Computed values

B4 Be2 Ce1 Co2 [Immm, orthorhombic] by DFT-PBE -> density 6.09 g/cc, ΔE vs. competing phases 164 meV/atom, cohesive energy of the solid 5.53 eV/atom, electronic DOS g(E$_F$) 0.79 per eV per atom
Ge1 Ni1 O5 Zn2 [Cm, monoclinic] by PET-OMat -> isochore slope dP/dT at 300 K computed with a machine-learned force field 4.45 MPa/K
KF3 [P4/mbm] by G0W0@r2SCAN (without spin-orbit coupling, for such light atoms) -> calculated min. direct gap (G0W0, incl. SOC) 6.79 eV, calculated energy of the minimum direct gap above E$_g$ in G₀W₀ with SO coupling 0.00 eV
Mg6Ni16P7 [Fm-3m] by DFT-r2SCAN -> cell volume per atom 11.7 A^3/atom